Computed values

Crystal; Space group; Case; Theory; Remark; Result
In5N2P2Sb; I-4m2; -; vdW-DF3-opt2; doubtful; DOS near E_F (about ±0.2 eV) 0.150 states/eV per atom
tetragonal Ag5CaF8; No. 82; -; r2SCAN; -; DOS near E_F (about ±0.4 eV) 0.477 states/eV per atom
orthorhombic sodium nickel dioxide; No. 59; (010) face, 6.8 Å film; r2SCAN+rVV10; -; E_surf 0.46 J m⁻²
Ag2Cu5; R-3m; (11-20) surface, 4.0 Å film; HSE06; doubtful; DOS near E_F (about ±0.2 eV) 0.192 states/eV per atom